Simulation summary

## SiBr2/Mo(110)
rev-vdW-DF2 results
remark: some starts fell apart, so it may be short-lived
shortest bond from adsorbate Br to surface Mo: 2.90 Å
shortest bond from adsorbate Si to surface Mo: 2.45 Å
Br-Si bond length within the adsorbate: 2.41 Å